## TiSiSb (P4/nmm, tetragonal), (100) slab, 7.2 Å slab
r²SCAN+D3(BJ)-ATM results
electronic DOS in a window of about ±0.2 eV centered on the Fermi energy: 0.641 states/eV per atom

## YTi₂Rh₂ (I4/mmm, tetragonal), (100) slab, 4.2 Å slab
PBEsol results
electronic DOS in a window of about ±0.2 eV centered on the Fermi energy: 1.213 states/eV per atom

## hexagonal ZrO (P-62m), (10-10) surface, 12.1 Å film
v2-sregTM results
electronic DOS in a window of about ±0.2 eV centered on the Fermi energy: 0.489 states/eV per atom

## Nb₂CoAl₃ (P6₃/mmc, hexagonal), (101̄0) slab, 4.4 Å slab
r2SCAN results
electronic DOS in a window of about ±0.2 eV centered on the Fermi energy: 0.616 states/eV per atom
electron spin polarization in an energy window around E_F: 11.90 %
largest on-site spin moment: 0.944 μ_B

## BaHfAs2 (P63/mmc), (11-20) surface, 6.0 Å film
PBEsol results
electronic DOS in a window of about ±0.2 eV centered on the Fermi energy: 0.561 states/eV per atom

## Ba₄TeI₄ (C2/m, monoclinic), (010) slab, 7.3 Å slab
HSE06 results
electronic DOS in a window of about ±0.2 eV centered on the Fermi energy: 0.605 states/eV per atom

## Zr₄NbC₄, film, in (001) orientation,, film thickness ~9 Å, plane indexed on the ordered lattice, Ge replacing the outermost C atoms
optB88-vdW results
electronic DOS in a window of about ±0.2 eV centered on the Fermi energy: 0.657 states/eV per atom

## Y₅N (R3̄m, rhombohedral), (112̄0) slab, 3.5 Å slab
r2SCAN results
electronic DOS in a window of about ±0.2 eV centered on the Fermi energy: 1.479 states/eV per atom

## CoNi4Si10 (I4/m), (100) surface, 8.5 Å film
vdW-DF-C09 results
electronic DOS in a window of about ±0.2 eV centered on the Fermi energy: 0.341 states/eV per atom

## TiCo₅Al₄ (P4/mmm, tetragonal), (101) slab, 5.6 Å slab
r2SCAN results
remark: doubtful
electronic DOS in a window of about ±0.2 eV centered on the Fermi energy: 0.477 states/eV per atom
electron spin polarization in an energy window around E_F: -0.04 %
largest on-site spin moment: 1.786 μ_B

## NiAu4 (I4/m), (100) surface, 9.5 Å film
AM05 results
electronic DOS in a window of about ±0.2 eV centered on the Fermi energy: 0.641 states/eV per atom

## NdIrSi3 (I4mm), (100) surface, 6.3 Å film
PBEsol results
electronic DOS in a window of about ±0.2 eV centered on the Fermi energy: 1.189 states/eV per atom
electron spin polarization in an energy window around E_F: 65.92 %
largest on-site spin moment: 3.282 μ_B

## Heusler TiPd₂Al, (110) slab, 19.7 Å slab
PBEsol results
electronic DOS in a window of about ±0.2 eV centered on the Fermi energy: 0.761 states/eV per atom

## CoPd₄Ni₃ (P3m1, trigonal), (112̄0) slab, 6.6 Å slab
HISS results
electronic DOS in a window of about ±0.2 eV centered on the Fermi energy: 0.195 states/eV per atom
electron spin polarization in an energy window around E_F: -2.67 %
largest on-site spin moment: 2.438 μ_B

## AuCu₅ (P6̄2m, hexagonal)
r²SCAN+SOC results
electronic DOS in a window of about ±0.2 eV centered on the Fermi energy: 0.304 states/eV per atom

## Ta₂AuAl (P4/mmm, tetragonal), (110) slab, 6.0 Å slab
BEEF-vdW results
electronic DOS in a window of about ±0.2 eV centered on the Fermi energy: 0.954 states/eV per atom